Computed values

near-interfacial H_i defect in an a-La2O3/a-SiO2 stack (2.4 Å from interface 1 in a-SiO2, bonded to 1 O for q = +1 and to 1 Si for q = -1) was studied in HSE06 hybrid DFT (remark: one site in one model; this method missed its lab check), where its isotropic H-1 hyperfine coupling of the atom with the most spin (charge state 0) equals 1439.9 MHz.
Al on Si's site with added H near the interface of nitrided SiO2 on the polar faces of 4H-SiC (5.8 Å into the 4H-SiC from interface 1, the Si face, (0001), of 4H-SiC against nitrided SiO2) was studied in HSE06 hybrid DFT (remark: one site in one model; this method missed its lab check), where its isotropic H-1 hyperfine coupling of the atom with the most spin (charge state -1) equals 1040.7 MHz.